Computed values

DFT-r2SCAN run on amorphous InGaZnO4 (cooled at 270 K/ps), Zn atom (neighbours O at 1.90, 2.01 and 2.04 Å; H at 1.63 Å; nearest metal Zn at 2.68 Å; 1.63 Å from the defect) at an O vacancy holding one H (charge 0; as H on metal; the missing O was bonded to 1 In, 1 Ga and 2 Zn; nearest metals Zn at 1.7 Å, In at 2.1 Å, Ga at 2.3 Å, Zn at 2.4 Å and In at 3.4 Å) (remark: not checked against measurements; a learned potential made the glass; it may ionize in a larger cell; the isotropic part lacks core polarization; this form is never the stable one in HSE06) finished: isotropic ⁶⁷Zn hyperfine coupling constant = 95.0 MHz, smallest-magnitude principal value of the ⁶⁷Zn hyperfine tensor = 89.0 MHz, principal ⁶⁷Zn HFCC (middle in magnitude) = 91.0 MHz, ⁶⁷Zn hyperfine principal value (largest in magnitude) = 103 MHz